Calculated properties

compound, case, method, remark, result
1L WSe₂ channel with an Y₀.₉Nb₀.₁O₁.₆ dielectric, -, r2SCAN with hybrid band edges, a learned potential made the glass; this method failed its lab check, electron barrier 2.531 eV; hole barrier 1.403 eV
film of monoclinic Pd₅B₂(100) on orthorhombic Mo₂C(010), -, r2SCAN+rVV10, -, work of separation 4.27 J/m²; shortest distance across 1.57 Å; contact potential 0.33 eV
amorphous Si0.7Hf0.3O1.71N0.19 on Si, -, r²SCAN, a learned potential made the glass; this method failed its lab check, insulator density 3.913 g/cm³; insulator's optical permittivity 2.648
amorphous SiO₂/predominantly crystalline HfO₂ with an oxide layer of 75% actinium and 25% strontium, -, r2SCAN with HSE06's opening, a learned potential made the glass, calculated slab gap 4.738 eV
film of fcc Co(111) on bcc Cr(100), -, r2SCAN+rVV10, -, work of separation 3.30 J/m²; shortest distance across 2.42 Å; contact potential 1.40 eV
Sb(0001) on KTaO3(110) (cubic perovskite structure), -, r2SCAN+rVV10, -, spacing 2.49 Å
MoNi₃–Ge(001) interface, -, r2SCAN with HSE06 band edges, this method failed its lab check, electron barrier 0.55 eV; hole barrier 0.11 eV
Cu₂As–α-Ga₂O₃(0001) interface, -, r²SCAN, -, interface energy 1.15 J/m²
Pb in place of Ge or Si at the interface of Si0.5Ge0.5 on Ge(001), 1.55×10¹⁴ per cm², r²SCAN, the alloy is an ordered stand-in, "energy relative to the main interface site (in place of Ge, in the interior of Ge) 0.02 eV; energy relative to the main interface site (in place of Ge, in the sixth atomic layer of Ge) 0.02 eV; energy relative to the main interface site (in place of Ge, in the third atomic layer of Ge) 0.01 eV; energy relative to the main interface site (in place of Ge, in the second atomic layer of Ge) 0.00 eV; energy relative to the main interface site (in place of Ge, in the first atomic layer of Ge) 0.03 eV; energy relative to the main interface site (in place of Ge, in the first atomic layer of Si0.5Ge0.5) 0.02 eV"
trigonal Sb₂Te(0001)/X₁-La₂SiO₅(100), -, r2SCAN+rVV10 with HSE06 band edges, this method failed a lab check: a barrier's change between two metals on one substrate, electron barrier 3.93 eV; hole barrier 2.31 eV
film of cubic MgTe₂(110) on trigonal La₂O₃(0001), -, r2SCAN+rVV10, -, work of separation 0.78 J/m²; shortest distance across 1.94 Å; interface dipole 0.76 eV
Cu(001) on TiSi2(111) (C49 structure), -, r2SCAN+rVV10, this method failed its lab check, work of separation 2.94 J/m²; work of adhesion (at most twice the metal's surface energy) 2.94 J/m²; contact angle 63 degrees
Fd-3m YRh2(110) on P-4m2 HgCdTe2(112) [zincblende (110)], -, r2SCAN+rVV10 with HSE06 band edges, this method failed a lab check: a barrier's change between two metals on one substrate, electron barrier -0.20 eV; hole barrier 0.63 eV
YRh2 on AlN(0001), -, r²SCAN, -, interface energy 1.62 J/m²
film of tetragonal CoPt(100) on SiC(110) (F4̄3m), -, r2SCAN+rVV10, -, shortest distance across 2.12 Å; interface dipole -0.58 eV
P42/mnm TiO2(100) on C2/m Zn2V2O7(111), -, r2SCAN+rVV10 with HSE06 band edges, -, valence offset (film less substrate) 0.37 eV; conduction offset (film less substrate) 0.29 eV
largely disordered AlAu on amorphous HfO2 with 4.5 O/nm² between them, -, r²SCAN, a learned potential made the glass, work function of the parted electrode 4.986 eV
Zr2Cu on 3C-SiC(001), -, r²SCAN, -, interface energy 1.17 J/m²
GeBi₂Te₄/GaS heterobilayer, -, r2SCAN+rVV10 with HSE06 band edges, this method failed a lab check: barrier for holes, hole barrier from the lower sheet into the upper -1.448 eV
tetragonal KrF₂(211) on top of tetragonal XeF₂(110), -, r2SCAN+rVV10 with HSE06 band edges, -, valence offset (film less substrate) -1.77 eV; conduction offset (film less substrate) -1.01 eV
Cu(111)/fluorite-type ThO₂(111) interface, -, r2SCAN+rVV10, -, spacing 2.17 Å
WTeSe/WSi₂N₄ heterobilayer, -, HSE06 with r2SCAN's spin-orbit shift, -, calculated lower sheet's gap 2.730 eV; calculated upper sheet's gap 1.493 eV
PdIn–InP(001) interface, -, r²SCAN, -, interface energy 0.85 J/m²
Pt in place of Ni at the interface of NiSi(010) on Si(001), 1.69×10¹⁴ per cm², HSE06, an idealized interface; the same calculation in r2SCAN failed its lab check, segregation energy (from the interior of NiSi) -0.55 eV; shift of the electron barrier (doped less clean) 0.00 eV